Task: estimate the PET-OMat-S (machine-learned potential) result for Mg3Zn2S2SeTe2 in Cm.
Answer: B0 45 GPa

Q: What does PBEsol give for Ag1 Br5 I1 Sr1 in P1?
A: The B0 is 10 GPa.

Q: What does PET-OMAD-S (machine-learned potential) give for Mo5 Nb3 in C2?
A: The B0 is 218 GPa.

Q: What does PBEsol give for Al4 Ca1 Cu1 Ge2 in R3̄m?
A: The B0 is 72 GPa.

Q: What does PET-OMat-S (machine-learned potential) give for Ag2 Ge1 Mg1 S4 in P4̄2m?
A: The B0 is 54 GPa.

Task: estimate the PET-MAD-S 1.6 (machine-learned potential) result for Cu1 Ga1 S1 Te1 in Cc.
Answer: B0 64 GPa

Task: estimate the HSE06 result for Ge1 La1 N1 Ru1 in P4/nmm.
Answer: B0 144 GPa

Q: What does PBEsol give for BNbO4 in I41/amd?
A: The B0 is 274 GPa.

Task: estimate the HSE06 result for Ni1 Ru3 Si2 in P4̄m2.
Answer: B0 227 GPa

Q: What does r2SCAN give for Te in P3₁21 (at 1.5 gigapascals)?
A: The B0 is 30 GPa.
In the lab, Te (P3121) at ambient pressure shows a bulk modulus of 23 GPa (measurement temperature between 1 and 300 K).

Task: estimate the PET-OMat-S (machine-learned potential) result for Cd2 Se4 Sn1 in I4̄2m.
Answer: B0 23 GPa

Q: What does SOGGA11 give for Sr6Pb2SO in Fm-3m?
A: The B0 is 29 GPa.

Q: What does MACE-MPA-0 (machine-learned potential) give for Ba2AgCu in R3m?
A: The B0 is 12 GPa.

Task: estimate the PBEsol result for Ag1 Hg2 I5 in P1.
Answer: B0 5 GPa

Task: estimate the PET-OMAD-S (machine-learned potential) result for stannite Cu₂ZnSiSe₄.
Answer: B0 71 GPa

Task: estimate the SevenNet-l3i5 (machine-learned potential) result for Al1 As1 B3 Sb3 in Pm.
Answer: B0 69 GPa

Q: What does PBEsol give for Ga1 Ge1 Rh1 Ru1 in F4̄3m?
A: The B0 is 221 GPa.

Q: What does PET-OMat-S (machine-learned potential) give for Co1 Mg2 Zn3 in R3̄m?
A: The B0 is 79 GPa.

Task: estimate the HSE06 result for Zr4GaSi in I422.
Answer: B0 122 GPa

Q: What does PET-OMat-S (machine-learned potential) give for Ba4 Ca3 Sb4 Sc1 in I4̄2m?
A: The B0 is 28 GPa.

Task: estimate the SevenNet-0 (machine-learned potential) result for Ni2Bi in Fd-3m.
Answer: B0 105 GPa

Task: estimate the PET-MAD-S 1.6 (machine-learned potential) result for Ag1 Ba1 Mg1 in I4/mmm.
Answer: B0 27 GPa

Q: What does PET-OMat-S (machine-learned potential) give for ordered Mg₃Al₀.₅In₀.₅ in P4/mmm?
A: The B0 is 40 GPa.

Task: estimate the PBEsol result for O6 Sb1 Sc1 Sr2 in C2/m.
Answer: B0 154 GPa

Q: What does PBEsol give for ordered CdTe₀.₇₅Se₀.₂₅ in P4̄3m?
A: The B0 is 44 GPa.

Q: What does PBEsol give for Sc4Au6CuPd in I4mm?
A: The B0 is 137 GPa.

Q: What does LDA give for Au1 O2 Sc1 in R3̄m?
A: The B0 is 165 GPa.

Q: What does PBEsol give for Al5 Pt1 in I4/mcm?
A: The B0 is 110 GPa.

Task: estimate the r2SCAN result for hR24-WB₃.
Answer: B0 300 GPa

Q: What does PET-OMAD-S (machine-learned potential) give for Al2 Co1 Rh1 in Fm3̄m?
A: The B0 is 187 GPa.

Q: What does MACE-MPA-0 (machine-learned potential) give for Co1 Mn2 Ru3 Sn2 in Fmmm?
A: The B0 is 194 GPa.

Task: estimate the r2SCAN result for ordered Ta₅Si₀.₅Ge₀.₅ in C2/m.
Answer: B0 203 GPa